Simulation summary

cobalt gallium germanide (Co2Ga2Ge) [P-3m1]
functional: DFT (r2SCAN)
ΔEf: -0.12 eV atom⁻¹

zinc molybdenum nitride (ZnMoN2) [R3m]
functional: DFT (r2SCAN)
ΔEf: -0.43 eV atom⁻¹

barium aluminum zirconium oxide (BaAl2ZrO6) [C2/c]
functional: DFT (r2SCAN)
ΔEf: -3.42 eV atom⁻¹

lanthanum yttrium gallium oxide (LaYGa2O6) [Ibca]
functional: DFT (r2SCAN)
ΔEf: -2.97 eV atom⁻¹

yttrium magnesium oxide (YMgO) [Cmce]
functional: DFT (r2SCAN)
ΔEf: -2.13 eV atom⁻¹

manganese niobium silicide (Mn2NbSi) [Fm-3m]
functional: DFT (r2SCAN)
ΔEf: -0.23 eV atom⁻¹

bismuth magnesium tin oxide (Bi2MgSnO8) [Imm2]
functional: r2SCAN+rVV10
ΔEf: -1.55 eV atom⁻¹

Mn ferrite [R3m]
functional: r2SCAN+U+rVV10
ΔEf: -1.72 eV atom⁻¹
expt.: MnFe2O4 (Fd-3m): formation enthalpy = -1226.3 kJ/mol (298 K)

zinc zirconium oxide (Zn2ZrO4) [Pnnm]
functional: DFT (r2SCAN)
ΔEf: -2.47 eV atom⁻¹

V3Mn3Fe4Si2C2 [F-43m]
functional: DFT (r2SCAN)
ΔEf: -0.28 eV atom⁻¹

scandium selenide (Sc3Se4) [C2/m]
functional: r2SCAN+rVV10
ΔEf: -1.98 eV atom⁻¹

MnGaB [Pnma]
functional: DFT (r2SCAN)
ΔEf: 0.13 eV atom⁻¹

iron gallium sulfide (FeGa2S5) [Pnnm]
functional: r2SCAN+rVV10
ΔEf: -0.61 eV atom⁻¹

CoP2 [Pbca]
functional: DFT (r2SCAN)
ΔEf: -0.49 eV atom⁻¹

iridium(VI) oxide [P42/mnm]
functional: r2SCAN+rVV10
ΔEf: -0.63 eV atom⁻¹

Ge2Bi5 [P-1]
functional: r2SCAN+rVV10
ΔEf: 0.06 eV atom⁻¹

CrSi3 [C2/m]
functional: DFT (r2SCAN)
ΔEf: -0.10 eV atom⁻¹

zinc zirconium sulfide (Zn3ZrS5) [C2/m]
functional: r2SCAN+rVV10
ΔEf: -1.15 eV atom⁻¹

lanthanum bismuth oxide (LaBiO4) [P21/c]
functional: DFT (r2SCAN)
ΔEf: -2.14 eV atom⁻¹

neptunium palladium antimonide (NpPd2Sb) [Fm-3m]
functional: r2SCAN+rVV10
ΔEf: -0.68 eV atom⁻¹

titanium silicide (Ti8Si) [Fmmm]
functional: DFT (r2SCAN)
ΔEf: -0.20 eV atom⁻¹

strontium calcium scandium oxide (SrCaSc2O5) [Pmc21], no spin
functional: DFT (r2SCAN)
ΔEf: -3.51 eV atom⁻¹

palladium tin hydride (Pd4SnH2) [C2]
functional: DFT (r2SCAN)
ΔEf: -0.30 eV atom⁻¹

BaGa2GeO8Si [C2/c], no spin
functional: DFT (r2SCAN)
ΔEf: -2.49 eV atom⁻¹